formula; space group; case; theory; remark; result
trigonal ZnSiN2; P3m1; -; PBE; doubtful; E_form -0.4 eV atom⁻¹
tetragonal HfNiSi2; P4/mmm; on the lattice of TiNiSi2; r²SCAN; -; "density of electronic states g(E) within roughly 0.2 eV on either side of the Fermi level 0.358 states/eV per atom; Fermi-surface average of vF 5.852 10⁵ m/s; largest local spin magnetic moment μ_spin 0.000 μB"